Computed values

BaPtSi3 (space group I4mm, no. 107)
functional: r²SCAN
phonon-limited resistivity at room temperature along the most conductive direction (r2SCAN): 22.62 μΩ-cm
resistivity anisotropy ρ_max/ρ_min (r2SCAN): 1.73
ρph(77 K) from Ziman's formula with r2SCAN: 3.12 μΩ-cm
r2SCAN phonon-limited TCR at room temperature: 0.385 % per K
r2SCAN Drude scattering time τ at room temperature: 8.5 fs
Drude plasma frequency calculated with r2SCAN: 4.67 eV